Computed values

formula  space group  theory  net magnetic moment [μB per atom]
monoclinic GaS  C2/m  r2SCAN+rVV10  0.00
monoclinic Ca2ThN4  C2/m  GGA-PBEsol  0.00
tetragonal CaNi2Ge2  I4/mmm  GGA-PBEsol  0.00
monoclinic LiAlS2  P2/m  r²SCAN  0.00
monoclinic SnPO3F  P2_1/c  r2SCAN+rVV10  0.00
Sn2I  P-3m1  r2SCAN+rVV10  0.00
tetragonal LiBaCl3  I4/mcm  r²SCAN  0.00
orthorhombic CsNb3O8  Cmcm  r2SCAN+rVV10  0.00
KInS2  C2/c  r²SCAN  0.00
Nb4PdSn2Si  I4/mcm  r²SCAN  0.00
cubic Li3Rh  Fm-3m  r²SCAN  0.00
trigonal Sb2SiS3F4  P31m  r2SCAN+rVV10  0.00
orthorhombic Cs2NaGaSb2  Ibam  r2SCAN+rVV10  0.00
tetragonal K2O  P4/nmm  r²SCAN  0.00
hexagonal Ca3AsN  P6_3/mmc  r2SCAN+rVV10  0.00
hexagonal ordered K2.5Li0.5Sb  P6_3/mmc  r²SCAN  0.00
YScS3  Cmcm  r2SCAN+rVV10  0.00
cubic AuBi2  Pa-3  r²SCAN  0.00
tetragonal Pb3IBrF4  I4mm  r2SCAN+rVV10  0.00
tetragonal Pd2CuIn  I4/mmm  r²SCAN  0.00
hexagonal TcN  P6_3/mmc  r²SCAN  0.00
tetragonal BaPtH2  P4/mmm  r²SCAN  0.00
cubic Os3Sn7  Im-3m  r²SCAN  0.00
hexagonal ScNiP  P-6m2  r²SCAN  0.00
monoclinic CsAl3O5  C2/c  r²SCAN  0.00
LiReN2  P63/mmc  r2SCAN+rVV10  0.00
Zr3Po3Cl14  P1  HSE06+D3  0.00
trigonal ordered Rb0.5Li0.5Cl  P3_121  r²SCAN  0.00
CaPb2Cl6  Immm  r2SCAN+rVV10  0.00
tetragonal Ba2Pb  P4/nmm  GGA-PBE  0.00
trigonal YTh2Sb2Te  P3m1  r²SCAN  0.00
tetragonal TaAu4  I4/mmm  r²SCAN  0.00